First-principles data

At the r²SCAN level, the (010) surface of CdGaBO4 [Pnma] shows a specific surface energy of 0.9 J/m².
At the r2SCAN+rVV10 level, zinc-blende BP (111) (remark: may be polar) shows a specific surface energy of 2.9 J/m².
At the r²SCAN level, Nd5Ir2Pb (105) [I4/mcm, tetragonal] shows a specific surface energy of 0.9 J/m².
According to r²SCAN, Ni7Pt (100) [Fm-3m, cubic] has a specific surface energy of 2.4 J/m².
According to r2SCAN+U, the (001) surface of CuNi7Ta16O48 [P-1] has a specific surface energy of 1.3 J/m².
According to PBEsol, the (211) surface of CaB6 [Pm-3m] has a specific surface energy of 2.4 J/m².
At the r²SCAN level, AgTaO3 (01-15) [R-3c, rhombohedral] shows a specific surface energy of 1.0 J/m².
According to r²SCAN, SrPtIn4 (112) [Cmcm, orthorhombic] has a specific surface energy of 0.7 J/m².
According to r2SCAN+rVV10, Bi4GeTe7 (10-14) [P-3m1, trigonal] has a specific surface energy of 0.4 J/m².
At the r²SCAN level, MnFe14Si (100) [Cmmm, orthorhombic] shows a specific surface energy of 2.3 J/m².
According to r²SCAN, Zr4PdGa (110) [P4/mcc, tetragonal] has a specific surface energy of 1.9 J/m².
According to r2SCAN+rVV10, the (001) surface of CsNaTe [P4/nmm] has a specific surface energy of 0.2 J/m².
Measurements on Ag (Fm-3m) find a mean surface energy of 1.14 J/m². At the r²SCAN level, hcp Ag (10-10) [P63/mmc, hexagonal] shows a specific surface energy of 0.9 J/m².
According to r²SCAN, SrLa8Ir5 (30-2) [C2/m, monoclinic] has a specific surface energy of 0.6 J/m².
According to r²SCAN, La9Ni5O19 (101) [Pmma, orthorhombic] has a specific surface energy of 1.2 J/m².
According to r²SCAN, Nb2Al (211) [P42/mnm, tetragonal] has a specific surface energy of 2.5 J/m².
At the r²SCAN level, the (01-15) surface of CuMo17N36 [R3m] shows a specific surface energy of 2.3 J/m².
At the r²SCAN level, the (110) surface of K3BP2 [C2/c] shows a specific surface energy of 0.3 J/m².
At the r²SCAN level, Mn10Pb3Si3 (001) [Cm, monoclinic] shows a specific surface energy of 0.7 J/m².
According to r²SCAN, Ca16HfGe15O48 (011) [P-1, triclinic] has a specific surface energy of 1.3 J/m².
At the r²SCAN level, Ho2CuS (111) [Cmcm, orthorhombic] shows a specific surface energy of 1.0 J/m².
According to RPBE, WPt2 (013) [Immm, orthorhombic] has a specific surface energy of 2.1 J/m².
According to r²SCAN, Ti7GeO16 (001) [Pc, monoclinic] has a specific surface energy of 1.2 J/m².
According to r2SCAN+U, Mg4Mn5Te3O18 (101) [P-1, triclinic] has a specific surface energy of 1.1 J/m².